crystal  space group  functional  heat of formation [eV/atom]
CsW3Br3Cl4  P-31c, no. 163  r2SCAN+U+rVV10  -0.8
AgAu2Zn6  C2/m, no. 12  r2SCAN  -0.1
TaRh2Zn  I4/mmm, no. 139  r2SCAN  -0.7
ZrTe2I2  C2/m, no. 12  r2SCAN+rVV10  -0.9
Cs3Sn2I4Cl3  Imm2, no. 44  r2SCAN+rVV10  -1.4
Y2CuGa  Fm-3m, no. 225  r2SCAN  -0.5
Ir4Zn2GaGe  P4/mmm  r2SCAN  -0.3
NaV2Br8  C2/m, no. 12  r2SCAN+U+rVV10  -1.0